Sn3SiC4 [P-6m2]
functional: SCAN
calculated band gap: 0.0 eV

Mg2FeH6 [Fm-3m]
functional: MACE-MPA-0 (machine-learned potential)
lowest optical phonon at the zone centre (negative if imaginary): 191.9 cm⁻¹

HfZrTaS6, sheet, -1.2% biaxial strain in its plane
functional: DFT (r2SCAN)
density of states within about 0.2 eV of the Fermi level: 0.308 states/eV per atom
energy relative to the unstrained cell: 3.665 meV/atom
mean in-plane stress, positive in tension: -1.344 N/m

Sc3Pd2Ga4 [P-6]
functional: hybrid DFT (HSE06)
density of states within about 0.2 eV of the Fermi level: 0.240 states/eV per atom